First-principles data

## amorphous In-Ga-Zn oxide (In:Ga:Zn = 3:2:1), O atom (neighbours Zn at 2.09 Å (which has 4 O), In at 2.10 Å (7 O), In at 2.13 Å (5 O), In at 2.14 Å (6 O); 3.76 Å from the defect) at interstitial H (charge -1; as H on metal; nearest metals Zn at 1.7 Å, Zn at 1.8 Å, Ga at 3.1 Å, Zn at 3.1 Å and Ga at 3.2 Å)
r2SCAN results
remark: such values missed their lab check; a learned potential made the glass; usually not the lowest form at this charge
¹⁷O quadrupolar coupling constant C_Q: 2.70 MHz
quadrupolar asymmetry: 0.79

## amorphous In-Ga oxide (In:Ga = 2:1), O atom (bonded to 2 In and 1 Ga at 1.83 to 2.15 Å), defect-free, quenched sample 3
r2SCAN with semicore states results
remark: such values missed their lab check; a learned potential made the glass
¹⁷O quadrupolar coupling constant C_Q: 3.64 MHz

## a-In-Ga-O (cation ratio In:Ga = 1:5), O atom (bonded to 3 Ga; 3.66 Å from the defect) at interstitial H (charge -1; as a hydroxyl; nearest metals Ga at 2.6 Å, In at 2.7 Å, Ga at 2.8 Å, Ga at 3.1 Å and Ga at 3.2 Å)
HSE06 on r2SCAN geometries results
remark: such values missed their lab check; a learned potential made the glass; metals trap two of the electrons, and in HSE06 such forms are almost never as stable as charge +1; includes a lasting rearrangement of the glass
¹⁷O quadrupolar coupling constant C_Q: 5.64 MHz

## amorphous In-Ga-Zn oxide (In:Ga:Zn = 3:1:1), O atom (bonded to 2 In and 1 Ga; 2.82 Å from the defect) at an O vacancy holding one H (charge -1; as H on metal; the missing O was bonded to 2 In and 2 Zn; nearest metals Zn at 1.9 Å, In at 2.2 Å, In at 2.3 Å, Zn at 2.3 Å and Zn at 3.0 Å)
LAK on r2SCAN geometries results
remark: such values missed their lab check; a learned potential made the glass; it may ionize in a larger cell; metals trap two of the electrons, and in HSE06 such forms are almost never as stable as charge +1
¹⁷O quadrupolar coupling constant C_Q: 2.50 MHz

## amorphous In-Ga-Zn-O (In:Ga:Zn = 1:4:1), O atom (bonded to 1 In and 2 Ga; 3.07 Å from the defect) at interstitial H (charge -1; as H on metal; nearest metals In at 1.8 Å, In at 3.0 Å, Ga at 3.1 Å, Ga at 3.2 Å and Ga at 3.2 Å)
HSE06 on r2SCAN geometries results
remark: such values missed their lab check; a learned potential made the glass; usually not the lowest form at this charge; includes a lasting rearrangement of the glass
¹⁷O quadrupolar coupling constant C_Q: 5.40 MHz

## amorphous In-Zn oxide (In:Zn = 2:1), O atom (bonded to 3 In and 1 Zn; to 2 In and 1 Zn without the defect; 3.35 Å from the defect) at interstitial H (charge -1; as a hydroxyl; nearest metals Zn at 2.3 Å, In at 2.5 Å, In at 2.7 Å, In at 2.8 Å and In at 2.9 Å)
r2SCAN results
remark: such values missed their lab check; a learned potential made the glass; it may ionize in a larger cell; metals trap two of the electrons, and in HSE06 such forms are almost never as stable as charge +1
¹⁷O quadrupolar coupling constant C_Q: -0.99 MHz
quadrupolar asymmetry: 0.27

## a-Ga-Zn-O (cation ratio Ga:Zn = 1:1), O atom (bonded to 3 Ga; 3.65 Å from the defect) at an O vacancy (charge +2; the missing O was bonded to 2 Ga and 1 Zn; nearest metals Ga at 2.0 Å, Ga at 2.4 Å, Zn at 2.7 Å, Ga at 3.5 Å and Ga at 3.7 Å)
r2SCAN results
remark: such values missed their lab check; a learned potential made the glass
¹⁷O quadrupolar coupling constant C_Q: -2.53 MHz
quadrupolar asymmetry: 0.72

## amorphous In-Ga-Zn-O (In:Ga:Zn = 2:3:1), O atom (bonded to 2 In, 1 Ga and 1 Zn at 1.90 to 2.47 Å), defect-free, melt-quenched sample 8
LAK on r2SCAN geometries results
remark: such values missed their lab check; a learned potential made the glass
¹⁷O quadrupolar coupling constant C_Q: -2.93 MHz